AlMe2Cl adsorbed on graphite(0001), molecular adsorption, coverage 0.77 nm⁻² | RPBE-D3//r2SCAN+rVV10 (remark: not checked against measurements) | E$_{ad}$ with ½ E([AlMe2Cl]2) as the gas-phase reference: 0.07 eV
isolated H$_2$O molecule on a freestanding monolayer of hexagonal BN with a four-atom nanopore (one nitrogen atom and its three neighbors missing) whose 6 rim atoms are replaced by oxygen | HSE06-D3(BJ) on r2SCAN+rVV10 geometries (remark: r2SCAN+rVV10 missed its lab check on the few such cases measured) | physisorption energy (negative if bound): -0.370 eV
AlCl3 adsorbed on bare GaN(10-10), coverage 1.01 per nm², intact | HSE06-D3//r2SCAN+rVV10 (remark: not checked against measurements; at best metastable, as a reacted form is lower in r2SCAN+rVV10) | adsorption energy E$_{ads}$, with ½ E(Al$_2$Cl$_6$) as the adsorbate reference: -3.04 eV
AlMe3 adsorbed on α-cristobalite SiO2(101) with 4.9 Si-H per nm², molecular adsorption, coverage 0.61 nm⁻² | RPBE-D3//r2SCAN+rVV10 (remark: not checked against measurements) | binding energy relative to ½ Al2Me6(g) (negative = more stable than the free dimer): -0.03 eV